Calculated properties

Crystal	Case	Functional	Remark	Result
In segregant at the Σ3 (111)[1-10] STGB in bcc Mo	Γ = 1/0.69 atoms/nm²	r2SCAN	not checked against measurements	free-surface segregation energy, ΔE_seg^FS, relative to substitutional solute in bulk Mo, for the lowest-energy site on either fracture surface (negative = segregation favored) -2.34 eV
W at the Mo(110)/TiN(111) coincidence interface with Ti-terminated TiN	Γ = 1/0.98 atoms/nm², 14:13 interface supercell, twisted by 0.8°, TiN lattice strained 0.2% and -2.7%	r2SCAN	not checked against measurements; an idealized interface, with no sites tried inside the TiN	E_seg^FS, solute from a bulk substitutional site in Mo to the TiN fracture surface (negative = binding) 2.84 eV